Relaxed structures from a DFT study of Cu on Ga's site at the Ga core of the perfect 60° dislocation in GaAs (F-43m)

They can include metastable forms and reference structures, such as a clean host or a free molecule. Learned potentials proposed many of the starting structures, and made any amorphous part.

The defect in the dipole's cell (As288CuGa287, charge -1, net moment 1 μB), relaxed in r2SCAN:
576
Lattice="18.9511 -19.7375 -0.8986 22.6495 19.7375 0.508 0 0 16.0337" pbc="T T T"
As 24.857 -0.428 -0.226
As 23.026 -3.706 0.01
Ga 18.342 -2.879 -0.002
Ga 25.335 -2.867 0.015
Ga 23.185 -6.17 0.14
As 16.105 -3.751 0.087
As 20.633 -16.861 0.215
Ga 23.014 -16.027 0.21
As 23.184 -13.56 0.238
As 25.605 -10.277 0.23
Ga 20.925 -9.454 0.224
As 20.877 -6.992 0.163
As 27.958 -6.926 0.204
Ga 16.271 -6.192 0.225
As 30.334 -3.453 0.179
Ga 16.084 -16.047 0.282
As 16.264 -13.588 0.335
Ga 25.549 -12.767 0.252
Ga 18.568 -12.746 0.271
As 18.621 -10.288 0.27
Ga 27.952 -9.441 0.269
Ga 30.299 -5.996 0.267
Ga 14.071 -9.475 0.39
As 14.015 -7.053 0.393
Ga 11.646 -3.015 0.419
As 11.139 -0.64 0.387
As 11.788 -10.281 0.515
Ga 32.863 -2.73 0.478
Ga 9.475 -6.366 0.625
As 7.162 -7.045 0.729
As 9.472 -3.984 0.748
As 40.406 -0.437 0.672
Ga 35.795 0.443 0.732
As 33.339 -0.32 0.771
Ga 5.166 -2.855 0.879
As 36.416 2.863 0.866
Ga 32.156 3.989 1.039
Ga 34.446 7.05 0.971
As 5.703 -0.438 1.077
Ga 8.13 0.331 1.071
Ga 1.18 0.441 1.052
As 8.819 2.744 1.14
As 29.926 3.119 1.133
As 32.133 6.379 1.061
As 11.315 6.002 1.249
Ga 27.571 7.075 1.245
Ga 29.816 10.285 1.168
Ga 11.357 3.451 1.265
Ga 13.653 6.923 1.325
As 13.658 9.444 1.274
As 27.525 9.497 1.26
Ga 16.003 10.273 1.349
Ga 25.331 13.59 1.343
Ga 25.465 3.736 1.41
As 18.41 6.15 1.407
As 25.322 6.184 1.352
Ga 20.717 6.98 1.402
As 20.672 9.442 1.377
Ga 22.976 10.28 1.352
As 23.028 12.737 1.383
As 16.062 12.759 1.356
Ga 18.422 13.558 1.398
As 25.5 16.042 1.423
As 14.45 -0.542 1.545
As 16.257 2.834 1.461
As 23.225 2.859 1.502
Ga 18.562 3.684 1.49
As 18.613 16.021 1.462
Ga 20.985 16.862 1.469
As 21.38 -0.44 1.747
Ga 16.681 0.386 1.666
Ga 23.641 0.418 1.73
As 28.402 -0.328 1.76
As 19.526 -3.715 2.024
Ga 21.804 -2.881 1.984
Ga 30.509 0.903 2.001
As 26.621 -3.649 2.059
Ga 14.936 -2.928 2.073
Ga 28.968 -2.756 2.116
Ga 19.518 -16.027 2.226
Ga 22.032 -12.735 2.243
As 22.092 -10.269 2.23
Ga 24.423 -9.452 2.224
As 17.424 -7.012 2.229
As 24.394 -6.975 2.16
Ga 19.702 -6.17 2.159
Ga 26.723 -6.13 2.184
As 17.181 -16.888 2.266
As 19.702 -13.567 2.266
As 29.119 -10.318 2.292
Ga 17.482 -9.459 2.279
As 31.478 -6.886 2.305
Ga 15.171 -12.73 2.353
As 15.199 -10.293 2.38
Ga 12.872 -6.261 2.416
As 12.752 -3.848 2.402
Ga 10.641 -9.517 2.544
Ga 33.855 -6.107 2.455
As 34.001 -3.628 2.502
As 10.615 -7.118 2.602
Ga 36.432 -2.858 2.569
As 36.926 -0.428 2.696
Ga 39.312 0.417 2.679
Ga 6.074 -6.204 2.757
Ga 8.46 -3.093 2.795
Cu 32.688 0.724 2.768
As 6.157 -3.773 2.858
Ga 35.383 3.786 2.886
As 2.26 -0.414 3.049
As 33.118 3.028 2.995
As 35.533 6.213 2.954
As 9.047 -0.725 3.097
Ga 4.639 0.437 3.078
As 5.198 2.864 3.109
Ga 7.648 3.62 3.139
Ga 31.001 7.12 3.094
Ga 28.791 3.888 3.159
As 7.757 6.112 3.162
As 28.727 6.302 3.226
Ga 10.138 6.891 3.233
As 30.965 9.523 3.15
As 12.669 2.706 3.307
As 24.116 9.454 3.348
Ga 12.489 10.324 3.256
Ga 26.397 10.307 3.28
As 26.426 12.744 3.33
Ga 13.148 0.235 3.427
As 26.62 2.907 3.415
Ga 14.991 3.636 3.421
As 14.881 6.121 3.353
As 21.889 6.158 3.41
Ga 17.21 6.965 3.396
Ga 24.169 7.003 3.359
As 17.181 9.441 3.361
Ga 19.51 10.264 3.381
As 19.57 12.729 3.4
Ga 21.899 13.565 3.396
Ga 24.425 16.89 3.442
As 19.775 2.856 3.518
Ga 22.051 3.701 3.488
As 22.091 16.023 3.462
As 17.908 -0.445 3.718
Ga 20.17 0.409 3.709
Ga 27.107 0.489 3.686
As 24.867 -0.427 3.764
As 23.026 -3.706 4.017
Ga 18.342 -2.879 4.006
Ga 25.334 -2.867 4.016
Ga 23.186 -6.169 4.147
As 16.105 -3.751 4.095
As 20.634 -16.861 4.221
Ga 23.015 -16.026 4.217
As 23.185 -13.559 4.246
As 25.607 -10.274 4.238
Ga 20.926 -9.452 4.232
As 20.878 -6.991 4.171
As 27.964 -6.919 4.212
Ga 16.271 -6.192 4.233
As 30.357 -3.432 4.188
Ga 16.093 -16.044 4.281
As 16.269 -13.586 4.34
Ga 25.55 -12.766 4.26
Ga 18.571 -12.744 4.278
As 18.623 -10.286 4.278
Ga 27.954 -9.436 4.277
Ga 30.306 -5.978 4.276
Ga 14.07 -9.476 4.399
As 14.015 -7.053 4.402
Ga 11.645 -3.015 4.428
As 11.139 -0.64 4.394
As 11.786 -10.28 4.527
Ga 32.911 -2.685 4.514
Ga 9.475 -6.366 4.633
As 7.162 -7.045 4.737
As 40.407 -0.435 4.672
As 33.456 -0.281 4.707
Ga 35.853 0.426 4.723
As 9.471 -3.984 4.756
As 36.436 2.857 4.846
Ga 5.166 -2.855 4.887
Ga 32.158 3.985 4.997
Ga 34.442 7.051 4.975
As 5.703 -0.438 5.084
Ga 8.13 0.331 5.079
Ga 1.18 0.441 5.057
As 8.819 2.744 5.148
As 32.129 6.374 5.082
As 29.918 3.128 5.161
Ga 27.572 7.073 5.244
Ga 29.816 10.285 5.176
Ga 11.357 3.451 5.273
As 11.315 6.002 5.258
Ga 13.653 6.924 5.333
As 13.659 9.444 5.282
As 27.525 9.495 5.266
Ga 25.463 3.735 5.41
As 18.41 6.15 5.414
As 25.322 6.183 5.358
Ga 20.716 6.98 5.409
As 20.672 9.442 5.384
Ga 16.004 10.273 5.356
Ga 22.976 10.28 5.359
As 23.027 12.737 5.39
As 16.063 12.759 5.362
Ga 18.422 13.56 5.407
Ga 25.33 13.591 5.351
As 25.499 16.043 5.431
As 16.257 2.834 5.469
As 23.223 2.858 5.506
Ga 18.562 3.684 5.496
As 18.612 16.024 5.466
Ga 20.984 16.864 5.476
As 14.449 -0.542 5.553
Ga 16.68 0.385 5.674
Ga 23.647 0.419 5.724
As 21.384 -0.439 5.75
As 28.307 -0.351 5.761
As 19.526 -3.715 6.032
Ga 21.804 -2.881 5.991
Ga 30.323 0.903 6.031
As 26.614 -3.654 6.066
Ga 14.935 -2.928 6.082
Ga 28.963 -2.766 6.109
Ga 19.523 -16.025 6.234
As 22.093 -10.268 6.238
Ga 24.423 -9.452 6.232
As 17.424 -7.012 6.237
As 24.393 -6.976 6.168
Ga 19.702 -6.17 6.167
Ga 26.721 -6.133 6.19
As 17.188 -16.884 6.27
As 19.705 -13.565 6.274
Ga 22.035 -12.735 6.251
As 29.119 -10.318 6.3
Ga 17.483 -9.459 6.287
As 31.48 -6.888 6.311
Ga 15.176 -12.731 6.358
As 15.2 -10.294 6.387
Ga 12.872 -6.261 6.424
As 12.752 -3.848 6.411
Ga 33.86 -6.125 6.468
As 34.022 -3.649 6.514
Ga 10.639 -9.516 6.553
As 10.614 -7.117 6.611
Ga 36.447 -2.861 6.583
As 36.968 -0.431 6.7
Ga 39.34 0.418 6.693
Ga 6.073 -6.204 6.766
Ga 8.459 -3.093 6.803
Ga 32.617 0.711 6.779
As 6.156 -3.772 6.867
Ga 35.455 3.783 6.873
As 33.166 3.086 6.986
As 35.537 6.21 6.956
As 9.047 -0.725 7.106
As 2.26 -0.413 7.056
Ga 4.639 0.438 7.086
As 5.198 2.865 7.117
Ga 7.648 3.62 7.146
Ga 30.995 7.125 7.104
Ga 28.769 3.908 7.168
As 7.757 6.112 7.17
As 28.717 6.317 7.238
Ga 10.138 6.891 7.241
As 30.963 9.527 7.161
As 12.669 2.705 7.316
Ga 12.489 10.322 7.264
Ga 26.396 10.307 7.286
As 26.425 12.744 7.338
Ga 13.148 0.235 7.435
As 26.606 2.913 7.426
Ga 14.992 3.635 7.43
As 14.881 6.121 7.361
As 21.888 6.157 7.418
Ga 17.21 6.964 7.404
Ga 24.169 7.003 7.365
As 17.182 9.44 7.369
As 24.116 9.454 7.356
Ga 19.511 10.263 7.389
As 19.571 12.728 7.407
Ga 21.899 13.565 7.404
As 19.774 2.855 7.525
Ga 22.049 3.7 7.495
As 22.092 16.023 7.469
Ga 24.426 16.891 7.45
As 17.908 -0.446 7.724
Ga 20.172 0.409 7.713
Ga 27.067 0.495 7.708
As 24.841 -0.431 7.778
As 23.023 -3.707 8.026
Ga 18.341 -2.88 8.014
Ga 25.331 -2.869 8.024
As 16.104 -3.753 8.103
As 20.637 -16.86 8.23
Ga 23.017 -16.026 8.226
As 25.607 -10.275 8.247
Ga 20.927 -9.453 8.24
As 20.877 -6.991 8.18
As 27.962 -6.92 8.22
Ga 16.27 -6.194 8.241
Ga 23.185 -6.171 8.156
As 30.346 -3.434 8.195
Ga 16.115 -16.039 8.29
As 16.273 -13.583 8.348
As 23.186 -13.559 8.255
Ga 25.551 -12.766 8.269
Ga 18.575 -12.742 8.286
As 18.623 -10.285 8.286
Ga 27.955 -9.438 8.285
Ga 30.306 -5.988 8.283
Ga 14.069 -9.479 8.406
As 14.013 -7.056 8.41
Ga 11.645 -3.014 8.437
As 11.138 -0.639 8.404
As 11.785 -10.287 8.533
Ga 32.893 -2.738 8.506
Ga 9.474 -6.366 8.642
As 7.161 -7.043 8.747
As 40.423 -0.437 8.687
Ga 35.916 0.438 8.718
As 9.471 -3.983 8.765
As 33.511 -0.318 8.762
Ga 5.165 -2.853 8.896
As 36.456 2.867 8.861
Ga 32.143 3.969 9.022
Ga 34.444 7.043 8.981
As 5.701 -0.436 9.093
Ga 8.129 0.332 9.087
Ga 1.19 0.441 9.07
As 32.131 6.36 9.081
As 8.818 2.744 9.156
As 29.901 3.124 9.162
Ga 29.814 10.287 9.186
Ga 11.357 3.45 9.281
As 11.315 6.001 9.266
Ga 13.653 6.922 9.342
Ga 27.563 7.081 9.256
As 13.659 9.442 9.29
As 27.522 9.502 9.276
Ga 25.453 3.739 9.423
As 18.41 6.148 9.422
As 25.317 6.186 9.368
Ga 20.717 6.979 9.418
As 20.672 9.441 9.393
Ga 16.006 10.265 9.367
Ga 22.976 10.28 9.368
As 16.068 12.749 9.373
As 23.027 12.738 9.399
Ga 18.426 13.555 9.417
Ga 25.33 13.591 9.359
As 25.498 16.044 9.439
As 16.258 2.833 9.477
As 23.217 2.859 9.517
Ga 18.563 3.683 9.505
As 18.623 16.018 9.478
Ga 20.993 16.863 9.487
As 14.451 -0.543 9.561
Ga 16.683 0.385 9.682
Ga 23.631 0.419 9.739
As 21.373 -0.442 9.761
As 28.282 -0.359 9.775
As 19.525 -3.717 10.04
Ga 21.801 -2.883 10
As 26.611 -3.656 10.074
Ga 14.935 -2.929 10.09
Ga 28.959 -2.771 10.126
Ga 30.275 0.911 10.062
Ga 19.528 -16.025 10.244
As 22.093 -10.269 10.247
Ga 24.423 -9.453 10.241
As 17.423 -7.013 10.246
As 24.392 -6.977 10.176
Ga 19.701 -6.171 10.176
Ga 26.72 -6.136 10.199
As 17.194 -16.884 10.283
As 19.706 -13.565 10.283
Ga 22.035 -12.735 10.26
As 29.119 -10.319 10.309
Ga 17.482 -9.461 10.295
As 31.479 -6.89 10.32
Ga 15.177 -12.732 10.367
As 15.199 -10.295 10.396
Ga 12.871 -6.262 10.432
As 12.752 -3.849 10.419
Ga 33.859 -6.127 10.47
As 34.019 -3.645 10.52
Ga 10.64 -9.519 10.56
As 10.614 -7.12 10.618
Ga 36.453 -2.865 10.589
As 36.97 -0.434 10.714
Ga 39.346 0.418 10.701
Ga 6.072 -6.201 10.774
Ga 8.459 -3.092 10.812
Ga 32.572 0.728 10.793
As 6.156 -3.77 10.875
Ga 35.458 3.785 10.885
As 33.167 3.087 11.002
As 35.537 6.21 10.966
As 9.047 -0.725 11.114
As 2.26 -0.413 11.072
Ga 4.64 0.437 11.098
As 5.197 2.865 11.127
Ga 30.999 7.116 11.109
Ga 7.647 3.62 11.156
Ga 28.762 3.914 11.18
As 7.757 6.112 11.179
As 28.716 6.321 11.243
Ga 10.138 6.889 11.249
As 30.965 9.52 11.166
As 12.669 2.705 11.324
Ga 12.49 10.318 11.273
Ga 26.393 10.311 11.296
As 26.424 12.747 11.347
Ga 13.148 0.235 11.443
As 26.602 2.913 11.435
Ga 14.992 3.634 11.438
As 14.881 6.12 11.37
As 21.887 6.157 11.428
Ga 17.212 6.96 11.414
Ga 24.167 7.004 11.378
As 17.184 9.435 11.378
As 24.114 9.455 11.365
Ga 19.512 10.261 11.398
As 19.573 12.727 11.418
Ga 21.901 13.564 11.414
As 19.773 2.855 11.536
Ga 22.049 3.7 11.508
As 22.094 16.023 11.483
Ga 24.427 16.891 11.461
As 17.908 -0.446 11.736
Ga 20.171 0.409 11.728
Ga 27.052 0.495 11.729
As 24.831 -0.434 11.789
As 23.021 -3.709 12.034
Ga 18.341 -2.88 12.023
Ga 25.329 -2.871 12.035
As 16.104 -3.753 12.112
As 20.633 -16.86 12.243
Ga 23.015 -16.027 12.237
Ga 20.926 -9.454 12.249
As 20.876 -6.992 12.188
As 27.96 -6.922 12.229
Ga 23.183 -6.172 12.165
As 30.341 -3.44 12.206
Ga 16.112 -16.04 12.301
As 23.185 -13.559 12.264
Ga 25.55 -12.767 12.278
Ga 18.573 -12.743 12.295
As 18.622 -10.286 12.295
As 25.606 -10.276 12.256
Ga 27.953 -9.44 12.294
Ga 16.27 -6.194 12.25
Ga 30.304 -5.993 12.293
As 16.271 -13.583 12.358
Ga 14.069 -9.48 12.416
As 14.013 -7.056 12.418
Ga 11.645 -3.014 12.444
As 11.139 -0.639 12.412
As 11.785 -10.287 12.541
Ga 32.884 -2.745 12.516
Ga 9.475 -6.366 12.649
As 40.405 -0.434 12.707
As 33.496 -0.324 12.747
Ga 35.903 0.439 12.727
As 7.161 -7.043 12.752
As 9.471 -3.983 12.773
Ga 5.166 -2.854 12.905
As 36.452 2.866 12.872
Ga 32.141 3.967 13.045
Ga 34.443 7.042 12.994
As 5.704 -0.438 13.103
Ga 8.131 0.332 13.096
Ga 1.18 0.441 13.083
As 32.13 6.359 13.09
As 8.819 2.744 13.165
As 29.897 3.126 13.165
Ga 29.814 10.287 13.19
Ga 11.357 3.45 13.29
As 11.315 6.001 13.274
Ga 13.653 6.921 13.35
Ga 27.564 7.082 13.266
As 13.659 9.441 13.298
As 27.522 9.502 13.284
Ga 25.46 3.737 13.441
As 18.41 6.148 13.433
As 25.319 6.185 13.378
Ga 20.717 6.979 13.429
As 20.672 9.441 13.403
Ga 16.006 10.265 13.372
Ga 22.976 10.28 13.378
As 23.028 12.737 13.409
As 16.067 12.75 13.378
Ga 18.424 13.557 13.425
Ga 25.331 13.591 13.369
As 25.5 16.043 13.449
As 16.257 2.833 13.486
As 23.221 2.859 13.528
Ga 18.562 3.683 13.516
As 18.616 16.022 13.491
Ga 20.988 16.864 13.497
As 14.45 -0.543 13.57
Ga 16.681 0.385 13.691
As 21.38 -0.44 13.775
As 28.279 -0.362 13.781
Ga 23.641 0.42 13.759
As 19.526 -3.716 14.049
Ga 21.803 -2.882 14.01
As 26.609 -3.658 14.084
Ga 14.936 -2.928 14.098
Ga 28.956 -2.775 14.141
Ga 30.271 0.91 14.059
Ga 24.422 -9.454 14.25
As 24.39 -6.978 14.185
Ga 19.701 -6.171 14.185
Ga 26.718 -6.138 14.209
As 17.177 -16.886 14.298
Ga 19.517 -16.026 14.256
As 19.702 -13.567 14.293
Ga 22.032 -12.736 14.269
As 22.091 -10.27 14.255
As 29.118 -10.321 14.318
Ga 17.482 -9.461 14.304
As 17.423 -7.013 14.255
As 31.477 -6.894 14.329
Ga 15.173 -12.733 14.378
As 15.198 -10.296 14.405
Ga 12.872 -6.261 14.44
As 12.752 -3.848 14.427
Ga 33.856 -6.129 14.474
As 34.009 -3.652 14.528
Ga 10.641 -9.517 14.568
As 10.615 -7.118 14.626
Ga 36.435 -2.861 14.6
As 36.914 -0.425 14.748
Ga 39.31 0.419 14.721
Ga 6.074 -6.204 14.783
Ga 8.46 -3.093 14.82
Ga 32.566 0.713 14.793
As 6.157 -3.773 14.883
Ga 35.447 3.78 14.9
As 33.158 3.077 15.02
As 35.534 6.207 14.977
As 9.047 -0.725 15.123
As 2.261 -0.414 15.078
Ga 4.64 0.437 15.105
As 5.198 2.864 15.136
Ga 30.998 7.126 15.116
Ga 7.648 3.62 15.164
Ga 28.777 3.914 15.196
As 7.757 6.111 15.188
As 30.964 9.528 15.172
As 12.669 2.705 15.333
As 28.719 6.322 15.251
Ga 10.138 6.889 15.258
Ga 12.488 10.317 15.281
Ga 26.396 10.307 15.307
As 26.617 2.907 15.447
Ga 14.992 3.635 15.447
As 14.881 6.121 15.379
As 21.889 6.157 15.437
Ga 17.21 6.964 15.423
Ga 24.169 7.004 15.387
As 17.181 9.441 15.388
As 24.116 9.454 15.374
Ga 19.511 10.262 15.406
As 19.572 12.727 15.426
As 26.426 12.744 15.356
Ga 21.9 13.564 15.422
Ga 13.148 0.235 15.452
As 19.774 2.856 15.545
Ga 22.051 3.7 15.518
As 22.093 16.022 15.49
Ga 24.426 16.889 15.469
As 17.907 -0.445 15.744
Ga 20.17 0.409 15.736
Ga 27.095 0.489 15.765
